Simulation summary

* gas-phase reaction BCl2(NH2) → BCl2 + NH2: a collision-limit estimate on ωB97M(2)//PBE0-D3(BJ) (remark: not checked against measurements) maximum possible log10 k∞ at 200 °C, k∞ in s⁻¹ -44.2, maximum possible log10 k∞ at 300 °C, k∞ in s⁻¹ -33.2, maximum possible log10 k∞ at 400 °C, k∞ in s⁻¹ -25.5